## SnPbBa2F8 [P4mm, No. 99]
GLLB-SC results
theoretical min. direct gap: 5.640 eV

## ordered Sc0.5In0.5N [R-3m, No. 166]
PBEsol results
average volume per atom: 11.9 Å³ per atom

## NbWS3Te [P3m1]
LDA results
density of states within about 0.2 eV of the Fermi energy: 0.474 states/eV per atom

## FePt2Ni [P4/mmm], +3% biaxial strain in the (110) plane
PBE results
density of states within about 0.2 eV of the Fermi energy: 0.869 states/eV per atom
Fermi velocity averaged over the Fermi surface: 3.164 10⁵ m/s
degree of spin polarisation around EF: -56.31 %
highest spin magnetic moment among all atomic sites: 3.222 μ_B
elastic strain energy: 27.98 meV/atom
average in-plane stress (tensile positive): 10.53 GPa

## CoRh [R-3m, No. 166], -3% biaxial strain in the (11-20) plane, other dimensions held
MACE-MPA-0 (machine-learned potential) results
elastic strain energy: 44.05 meV/atom
average in-plane stress (tensile positive): -19.86 GPa

## yttrium monosulfide (YS) [Fm-3m, No. 225], on the lattice of ScS
PBEsol results
mean nearest-neighbour distance: 2.573 Å
⟨d⟩ from the Y site to its 6 NNs: 2.573 Å

## Al4P2AsSb [R3m, No. 160], on the lattice of Ga4P2AsSb
GFN1-xTB (tight binding) results
lowest ω_opt(Γ) (< 0 if imaginary): 35.31 cm^-1

## Ge4SSe2Te [Pm, No. 6], -1.5% uniaxial strain along [100]
r2SCAN+rVV10 results
elastic strain energy: 0.409 meV/atom
uniaxial stress (+ tensile, − compressive): -0.321 GPa

## Li8GeO6 [R-3], +0.8% biaxial strain in the (0001) plane
rigid-ion Morse (force field) results
elastic strain energy: 0.809 meV/atom
average in-plane stress (tensile positive): 1.948 GPa

## VZnBaO4 [I4mm, No. 107], at 2.5 GPa
PET-OMat-S (machine-learned potential) results
average volume per atom: 14.7 Å³ per atom

## AlYLa2O6 [P-6m2, No. 187]
MACE-MPA-0 (machine-learned potential) results
average volume per atom: 15.5 Å³ per atom

## ZrVSe4 [P4/mmm]
PBE results
density of states within about 0.2 eV of the Fermi energy: 0.391 states/eV per atom
degree of spin polarisation around EF: 49.90 %
highest spin magnetic moment among all atomic sites: 1.882 μ_B

## Pt2Mn3Re3 [Amm2, No. 38]
PET-OMat-S (machine-learned potential) results
remark: without LO-TO splitting
highest-frequency Γ mode without LO–TO splitting: 245 cm^-1

## PtPd4Fe3 [I4/mmm, No. 139]
LDA results
theoretical band gap: 0.00 eV

## CoHfGe2Si2 [R3m, No. 160], -1% biaxial strain in the (11-20) plane
PBE results
relative change in the (11-20) interplanar spacing: 0.920 %

## WNbSe3Te [P3m1, No. 156], -1% uniaxial strain along [1-100]
r2SCAN+D3(BJ) results
⟨ε⊥⟩: 0.204 %

## Sr2Hg4CdIn [R-3m], +1.6% uniaxial strain along [1-100]
PBEsol results
unit cell dimension a: 5.275 Å
unit cell dimension c: 25.61 Å
density: 9.837 g/cm3
mean nearest-neighbour distance: 3.169 Å
shortest In nearest-neighbour distance: 3.204 Å
longest In–X distance (X = first-shell neighbor): 3.732 Å

## cadmium metastannate (CdSnO3) [C2/m, No. 12]
PBE+D3 results
remark: doubtful: it includes the strain energy of another functional's geometry
formation enthalpy: -1.33 eV per atom

## bismuth oxide (Bi2O3) [Fd-3m, No. 227]
r2SCAN+D3(BJ) results
average electron effective mass: 0.53 m0

## TaSe2 [P63/mmc]
LDA results
density of states within about 0.2 eV of the Fermi energy: 0.835 states/eV per atom

## Ga2SeS [P63mc], -2% uniaxial strain along [1-100]
PBE+D3(BJ) results
theoretical min. direct gap: 1.358 eV

## Al4RhPt [P4/mmm, No. 123], +4.5% uniaxial strain along [100]
PET-MAD-S 1.6 (machine-learned potential) results
average volume per atom: 17.6 Å³ per atom

## Li2ScVRh4 [R-3m]
PET-OMat-S (machine-learned potential) results
G_VRH: 52.14 GPa
VRH-averaged elastic modulus E: 139.0 GPa
C11: 208.3 GPa
C12: 104.2 GPa
C13: 102.3 GPa
C33: 213.3 GPa

## Ti2PbBaO6 [Fm-3m, No. 225]
PBE results
average volume per atom: 12.7 Å³ per atom